Within r2SCAN+rVV10, LaMg<sub>2</sub>Sb<sub>2</sub> (space group P-3m1, no. 164) is found to have a colour CIELAB (L*) of 67, a colour CIELAB (a*) of -5, a colour CIELAB (b*) of -3 and a colour CIELAB (C*) of 6.
MnPdAu2 (space group I-4m2) was studied in r2SCAN meta-GGA, where its colour CIELAB (L*) equals 77, its colour CIELAB (a*) equals -1, its colour CIELAB (b*) equals 2 and its colour CIELAB (C*) equals 2.
Pt<sub>12</sub>ZnSn<sub>3</sub> (space group P4/mmm, no. 123) was studied in r2SCAN meta-GGA, where its colour CIELAB (L*) equals 84, its colour CIELAB (a*) equals -2, its colour CIELAB (b*) equals 2 and its colour CIELAB (C*) equals 3.
ScHf<sub>4</sub>C<sub>3</sub>N<sub>2</sub> (space group R-3m, no. 166) was studied in r2SCAN meta-GGA, where its colour CIELAB (L*) equals 65, its colour CIELAB (a*) equals -7, its colour CIELAB (b*) equals -2 and its colour CIELAB (C*) equals 7.
Pd<sub>3</sub>Sn<sub>2</sub>Ge (space group P2<sub>1</sub>/m, no. 11) was studied in r2SCAN meta-GGA, where its colour CIELAB (L*) equals 84, its colour CIELAB (a*) equals -1, its colour CIELAB (b*) equals 5 and its colour CIELAB (C*) equals 5.
TiNiAl (space group P-62m) was studied in r2SCAN meta-GGA, where its colour CIELAB (L*) equals 81, its colour CIELAB (a*) equals -1, its colour CIELAB (b*) equals 4 and its colour CIELAB (C*) equals 4.
Within r2SCAN meta-GGA, ScHf3Sn2C2 (space group P3m1) is found to have a colour CIELAB (L*) of 76, a colour CIELAB (a*) of -2, a colour CIELAB (b*) of -1 and a colour CIELAB (C*) of 2.
Within r2SCAN meta-GGA, TiRhPdSn (space group I-4m2) is found to have a colour CIELAB (L*) of 76, a colour CIELAB (a*) of -1, a colour CIELAB (b*) of -1 and a colour CIELAB (C*) of 2.
Y4MgRuZn2 (space group R-3m) was studied in r2SCAN meta-GGA, where its colour CIELAB (L*) equals 76, its colour CIELAB (a*) equals 1, its colour CIELAB (b*) equals -2 and its colour CIELAB (C*) equals 2.
Within r2SCAN meta-GGA, Ni<sub>4</sub>Ag<sub>2</sub>Si<sub>7</sub> (space group C2/m, no. 12) is found to have a colour CIELAB (L*) of 77, a colour CIELAB (a*) of -2, a colour CIELAB (b*) of 3 and a colour CIELAB (C*) of 4.
Within r2SCAN meta-GGA, Y<sub>2</sub>ZnIn<sub>3</sub> (space group Pmm2, no. 25) is found to have a colour CIELAB (L*) of 79, a colour CIELAB (a*) of -2, a colour CIELAB (b*) of 1 and a colour CIELAB (C*) of 3.
Within r2SCAN meta-GGA, SrCu<sub>4</sub>P<sub>2</sub> (space group R-3m, no. 166) is found to have a colour CIELAB (L*) of 73, a colour CIELAB (a*) of -1, a colour CIELAB (b*) of 1 and a colour CIELAB (C*) of 1.